We ran HSE06 on r²SCAN geometries on the recoil ejection of HfCl from the surface of Cl-covered monoclinic HfO2(-111) with 2.3 terminal (on-top) and 6.9 bridging Cl per nm² (outward-normal kick to the whole HfCl group incl. shared ligands, 4 Hf-O, 2 Hf-Cl and 2 Cl-Hf bonds to the surface, Hf 2.16 Å below the highest atom, 1.31 nm² cell, 0 K) (remark: not checked against measurements) and found that its single-point removal energy of neutral HfCl with no geometry optimization is 19.01 eV.
We ran PBEsol on r²SCAN geometries on the recoil ejection of GaF from the surface of F/H-terminated GaN(10-10) surface, with one F atop every topmost Ga and one H atop every topmost N (0.99 nm² cell, 0 K, initial velocity along the outward normal given to the whole GaF unit, which is anchored by 3 Ga-N bonds and whose Ga sits 1.60 Å below the top atom) (remark: not checked against measurements) and found that its single-point removal energy of neutral GaF with no geometry optimization is 6.75 eV.
We ran PBEsol on r²SCAN geometries on the recoil ejection of Ge from the surface of clean Ge(100) surface with the p(2×2) buckled-dimer reconstruction (Ge in the outermost position with 3 Ge–Ge bonds to the surface, given a kick 50° off the outward normal in a randomly chosen open azimuth, supercell area 1.28 nm², 0 K) (remark: the same calculation in r2SCAN missed its lab check on differences between elements' cohesive energies) and found that its neutral Ge removal energy at frozen geometry is 5.23 eV.
When the recoil ejection of O from the surface of Pt(111), with a quarter layer of O in fcc hollows (2×2) (primary knock-on atom O in the topmost position, 3 O–Pt bonds to the slab, directed along the normal toward vacuum, 1.07 nm² cell, 0 K) is calculated with PBEsol on r²SCAN geometries (remark: the same calculation in r2SCAN missed its lab check on differences between elements' cohesive energies), the neutral O removal energy at frozen geometry is 5.00 eV.
When the recoil ejection of AlCl2 from the surface of initially unterminated α-Al2O3(0001) carrying O-to-2 Cl replacements at 5.1 per nm² (1.37 nm² cell, 0 K, initial velocity along the outward normal given to the whole AlCl2 unit, which is anchored by 2 Al-Cl bonds and whose Al sits 1.59 Å below the top atom) is calculated with r²SCAN+rVV10 on r²SCAN geometries (remark: not checked against measurements), the single-point removal energy of neutral AlCl2 with no geometry optimization is 5.61 eV.
We ran r2SCAN on the recoil ejection of Cl from the surface of initially bare cubic TaN(100), then modified (N replaced by 3 Cl: 1.3 per nm²) (topmost Cl, bonded to 1 surface Ta atom, initial velocity along the outward normal, 0.77 nm² supercell, T = 0 K) (remark: not checked against measurements; r2SCAN probably overstates the slab's magnetism) and found that its neutral Cl removal energy at frozen geometry is 4.57 eV.
When the recoil ejection of Si from the surface of Si(100)-(2×1), with one Cl on each dimer atom (kick along the outward normal to the Si atom, which has 4 Si-Si bonds to the surface and lies 3.15 Å below the highest atom, 1.18 nm² cell at 0 K) is calculated with r2SCAN (remark: this method missed its lab check on differences between elements' cohesive energies), the neutral Si removal energy at frozen geometry is 8.89 eV.
We ran r²SCAN+rVV10 on r²SCAN geometries on the recoil ejection of SiF3 from the surface of hydrogen-terminated Si0.5Ge0.5 (100)-(2×1) with singly capped dimer atoms, modified by adding 4.9 × 10¹⁴ cm⁻² of HF (recoil group: whole SiF3, direction: outward normal, surface attachment: 1 Si-Ge bond, depth of group's Si below highest atom: 1.44 Å, cell: 1.22 nm², temperature: 0 K) (remark: not checked against measurements) and found that its single-point removal energy of neutral SiF3 with no geometry optimization is 3.39 eV.
When the recoil ejection of Zn from the surface of a-InGaZnO4 with OH (reconstructed), OH → Br at 3.4 nm⁻² (Zn launched straight out along the surface normal, 3×Zn-O + 1×Zn-Br bonds, 1.80 Å under the highest atom, A = 1.16 nm², T = 0 K) is calculated with r²SCAN+rVV10 on r²SCAN geometries (remark: not checked against measurements; a learned potential made the glass), the neutral Zn removal energy at frozen geometry is 7.62 eV.
When the recoil ejection of Ti from the surface of initially bare TiN(100), with N replaced by 3 Cl at 2.8 per nm² (Ti launched straight out along the surface normal, 1×Ti-N + 4×Ti-Cl bonds, 0.48 Å under the highest atom, A = 0.71 nm², T = 0 K) is calculated with PBEsol on r²SCAN geometries (remark: not checked against measurements; the free atom's calculated spin isn't the real one's), the neutral Ti removal energy at frozen geometry is 11.09 eV.
We ran RPBE on r²SCAN geometries on the recoil ejection of Si from the surface of bare C54-TiSi2(001) (kick along the outward normal to the Si atom, which has 4 Si-Ti and 3 Si-Si bonds to the surface and is outermost, 1.57 nm² cell at 0 K) (remark: not checked against measurements) and found that its neutral Si removal energy at frozen geometry is 4.98 eV.
We ran PBEsol on r²SCAN geometries on the recoil ejection of Ti from the surface of fluorinated anatase TiO2(001), with 4.7 terminal F per nm² (kick along the outward normal to the Ti atom, which has 5 Ti-O bonds to the surface and lies 1.67 Å below the highest atom, 1.28 nm² cell at 0 K) (remark: not checked against measurements; the free atom's calculated spin isn't the real one's) and found that its neutral Ti removal energy at frozen geometry is 22.42 eV.
When the recoil ejection of Si from the surface of SiO2 α-cristobalite (101) surface with 4.9 Si–H/nm² (Si bonded to 4 O atoms of the slab and 2.36 Å lower than the highest atom, initial velocity along the outward normal, 1.63 nm² supercell, T = 0 K) is calculated with r²SCAN+rVV10 on r²SCAN geometries (remark: not checked against measurements), the neutral Si removal energy at frozen geometry is 21.65 eV.
When the recoil ejection of Cu from the surface of initially bare Cu(100), then modified (added Cl: 1.0 per nm²) (kick along the outward normal to the Cu atom, which has 8 Cu-Cu and 1 Cu-Cl bonds to the surface and lies 1.67 Å below the highest atom, 1.01 nm² cell at 0 K) is calculated with r²SCAN+rVV10 on r²SCAN geometries (remark: the same calculation in r2SCAN missed its lab check on differences between elements' cohesive energies), the neutral Cu removal energy at frozen geometry is 4.66 eV.
We ran PBEsol on r²SCAN geometries on the recoil ejection of S from the surface of initially bare Mo(110), then modified (added S: 3.6 per nm²) (kick along the outward normal to the S atom, which has 4 S-Mo bonds to the surface and is outermost, 0.84 nm² cell at 0 K) (remark: the same calculation in r2SCAN missed its lab check on differences between elements' cohesive energies) and found that its neutral S removal energy at frozen geometry is 7.01 eV.
When the recoil ejection of AlCl2 from the surface of initially bare Al(100), then modified (added Cl: 6.3 per nm²) (kick along the outward normal to the group AlCl2 as a whole, which has 2 Al-Cl bonds to the surface and whose Al lies 1.81 Å below the highest atom, 1.27 nm² cell at 0 K) is calculated with PBEsol on r²SCAN geometries (remark: the same calculation in r2SCAN missed its lab check on differences between elements' cohesive energies), the single-point removal energy of neutral AlCl2 with no geometry optimization is 3.16 eV.